compound, symmetry, method, formation energy [eV/atom]
perovskite GdScO3, -, r2SCAN, -3.81
ThSiS4, #141, r2SCAN, -1.49
GaTaF6, P42/mcm, r2SCAN+rVV10, -3.06
Li6GeTe, #141, r2SCAN+rVV10, -0.64